Calculated properties

TM predicts that a nickel-for-aluminum substitution (NiAl) in chalcopyrite CuAlS$_2$ (1 in 8) has a total magnetization of the cell of 2.999 μB and a largest on-site spin moment of 1.298 μB.

r2SCAN+SOC predicts that a (100) slab of La$_2$Zn$_2$In (P4/mbm) (14.4 Å film) has a surface energy of 0.97 J/m^2.

HSE06 hybrid DFT predicts that a neutral vanadium vacancy (Vac$_{V}$) in K$_2$H$_2$VOF$_5$ (C2/c) (44-atom cell) has a calculated max. energy gap near E$_F$ of 3.017 eV, a calculated energy of the lowest unoccupied state relative to the highest occupied state of 3.017 eV, a total magnetization of the cell of 3 μB and a largest on-site spin moment of 0.831 μB.

r2SCAN meta-GGA gives Cs$_2$Ag$_4$BrCl$_5$ (Amm2) (remark: doubtful) a hole eff. mass (directional harmonic avg.) of 1.805 m₀.

HSE06 hybrid DFT predicts that a boron-for-oxygen substitution (BO) in La$_2$BiO$_2$ (I4/mmm) (1 in 10) has a substitution energy of 8.27 eV.

EAM (force field) gives Ti7Fe4Co2 (C2/m) an average volume per atom of 14.4 Å^3/atom.

HSE06 hybrid DFT gives a neutral Cu-on-Se antisite in MoCu3Se4 (P-43m) (32-atom cell) a density of states N(E) averaged over approximately E$_F$ ± 0.4 eV of 0.423 states/eV per atom.

optB88-vdW gives a neutral tin vacancy (VSn) (site 1 of 2) in Pb$_3$CdSn$_2$Te$_6$ (Pm) (24-atom cell) a density of states N(E) averaged over approximately E$_F$ ± 0.4 eV of 0.315 states/eV per atom.

HISS gives a (10-11) thin film of YSi$_2$ (about 8 Å thick, with Ga for the outermost Si) a calculated band-gap energy of 0.00 eV.

HSE06 hybrid DFT predicts that Sb substituting for P in wurtzite BP (P63mc) (1 in 36) has a substitution energy of 2.62 eV.

HSE06 hybrid DFT predicts that BaSrPt$_2$Ga$_2$ (P-3m1) has a calculated band-gap energy of 0.00 eV.

HSE06 hybrid DFT predicts that O substituting for N in Hf4InGaN2 (P-6m2) (1 in 8) has a density of states N(E) averaged over approximately E$_F$ ± 0.4 eV of 0.283 states/eV per atom.